Calculated properties

When NiPd3InBi (#156) (with the lattice vectors of NiCu3InBi) is calculated with PBEsol, the density of states within about 0.2 eV of the Fermi level is 0.425 states/eV per atom.
We ran PBEsol on Pb2SiGe2 (#8) (+1% uniaxial strain parallel to [100]) (remark: doubtful: the k-mesh, or the interpolation on it, may be too coarse) and found that its density of states within about 0.2 eV of the Fermi level is 0.171 states/eV per atom.
When Co3NiGe4 (#6) is calculated with BEEF-vdW, the density of states within about 0.2 eV of the Fermi level is 0.468 states/eV per atom.
When ZrPt3 (#221) (with the lattice vectors of LaPt3) is calculated with rSCAN, the density of states within about 0.2 eV of the Fermi level is 0.286 states/eV per atom and the mean Fermi velocity is 2.649 10⁵ m/s.
We ran r²SCAN on Ta2Ge (#140) and found that its density of states within about 0.2 eV of the Fermi level is 0.559 states/eV per atom.
We ran SCAN+rVV10 on Zr3SiO (#63) and found that its density of states within about 0.2 eV of the Fermi level is 0.324 states/eV per atom.
We ran r²SCAN on KFe2S2 (#139) and found that its density of states within about 0.2 eV of the Fermi level is 0.350 states/eV per atom.
When W2NbS6 (#187) is calculated with MGGAC, the density of states within about 0.2 eV of the Fermi level is 0.309 states/eV per atom.